Simulation summary

crystal & space group & functional & L* (CIELAB colour) & CIE 1976 a* coordinate & b* (CIELAB color) & CIELAB chroma C* \\
\hline
CaIr2Ga5 & Immm, No. 71 & r2SCAN meta-GGA & 78 & -2 & -1 & 2 \\